First-principles data

[r2SCAN meta-GGA] Rb2AgRhF6 (space group Fm-3m): theoretical band gap = 2.02 eV
[r2SCAN meta-GGA] NaPdAs (space group P6_3/mmc, hexagonal): magnetic moment = 0.00 μB per atom
[r2SCAN meta-GGA] Zn7Ga11Sn7P25 (space group P1): density = 4.37 g/cm³, energy above competing phases = 7 meV/atom, cohesive energy = 3.36 eV/atom
[HSE06 hybrid DFT] LaHCl2 (space group P6_3/mmc, hexagonal): theoretical least direct gap = 5.89 eV, density = 3.42 g/cm³
[r2SCAN meta-GGA] BaLaScTcO6 (space group R3): formation energy = -3.10 eV per atom
[r2SCAN meta-GGA] Cs2MnP2 (space group Ibam, orthorhombic): magnetic moment = 0.60 μB per atom
[HSE06 hybrid DFT] FeCrF6 (space group R-3, rhombohedral): band gap by HSE06 = 3.84 eV
[r²SCAN+U] LiV2F7 (space group C2/c, monoclinic): formation energy = -3.20 eV per atom
[r2SCAN meta-GGA] magnesium metasilicate ilmenite: formation energy = -2.96 eV per atom; vs measured: formation enthalpy = -1490 kJ/mol, or -3.0875 eV/atom (ilmenite, 298 K)
[r2SCAN meta-GGA] Rb2KTaSe4 (space group C2/c, monoclinic): density = 3.80 g/cm³, cohesive energy = 3.86 eV/atom
[r²SCAN+U] CaFe11O16 (space group C222): density = 4.79 g/cm³
[DFT (PBE)] L21 DyAu2In: shear modulus = 22.1 GPa, Young's modulus = 61 GPa